Computed values

We ran RPBE on orthorhombic SrIrO3 [Cmcm] (remark: doubtful) and found that its density of states within about 0.4 eV of the Fermi level is 0.500 states/eV per atom.

We ran RPBE on the (100) surface plane of tetragonal In2GaP3 [I-4m2] (6.1 Å slab) and found that its electron affinity is 4.62 eV.

We ran r2SCAN meta-GGA on the (110) surface plane of B2 LuAu [Pm-3m] (12.3 Å slab) and found that its work function is 3.62 eV.

When trigonal Au3Mg2Zn [P-3m1] is calculated with SevenNet-l3i5 (machine-learned potential), the highest zone-centre vibration of the computed cell is 243.7 cm⁻¹ and the energy of mixing from AuZn and AuMg in the Pm-3m structure is -9.471 meV/atom.

We ran DFT (PBE) on rhombohedral ordered Sn0.5Ge0.5 [R-3m] and found that its lattice constant a is 4.401 Å, its lattice constant c is 21.55 Å, its density is 5.276 g/cm³, its mean distance to the nearest neighbour is 2.598 Å and its shortest distance between two atoms other than H is 2.500 Å.

When the (100) surface plane of orthorhombic TiSiO4 [Cmmm] (12.6 Å slab) is calculated with DFT (PBEsol), the computed smallest direct gap is 1.278 eV.

When a (110) film of NiFe (about 9 Å thick ({100} on the underlying cubic axes), with Cu for the outermost Fe) is calculated with DFT (PBE), the density of states within about 0.2 eV of the Fermi level is 0.846 states/eV per atom, the spin polarisation near the Fermi level is -59.52 % and the largest spin moment on one atom is 2.756 μB.

We ran DFT (PBEsol) on a neutral missing Ge atom (site 1 of 5) in trigonal Ge5Si7 [P3m1] (simulation box of 36 atoms) and found that its mean outward shift of the defect site's first shell of neighbours is -0.434 Å and its largest shift of a host atom is 0.483 Å.

When monoclinic ordered MgSn0.5Si0.5N2 [Pm] is calculated with DFT (PBE), the density is 4.113 g/cm³, the mean distance to the nearest neighbour is 1.883 Å, the mean distance from Sn to its 4 nearest neighbours is 2.112 Å and the mean distance from Si to its 4 nearest neighbours is 1.856 Å.

When zincblende AlP [F-43m] is calculated with PW91, the mean electron mass is 0.33 electron masses.

We ran DFT (PBEsol) on rhombohedral ScGaO3 [R-3] and found that its volume is 11.4 Å³ per atom.

When tetragonal Fe2B [I4/mcm] is calculated with r2SCAN meta-GGA, the net moment is 1.53 μB per atom. In experiments on it, the saturation moment per atom is 1.28 μB (Al2Cu type, bulk magnetic measurements).

We ran DFT-LDA on a sheet of 2H-SnS2 [P-3m1] (1 layer) and found that its energy of formation is -0.48 eV per atom.

We ran DFT (PBEsol) on the (11-20) surface plane of hexagonal NbMoN2 [P-6m2] (8.7 Å slab) and found that its work function is 4.20 eV.

We ran DFT (PBEsol) on rhombohedral PbCdTe2 [R-3m] and found that its energy of formation is -0.31 eV per atom.

When orthorhombic CsCuCl2Br [Cmcm] is calculated with DFT (PBE), the density of states within about 0.2 eV of the Fermi level is 1.125 states/eV per atom and the largest spin moment on one atom is 0.001 μB.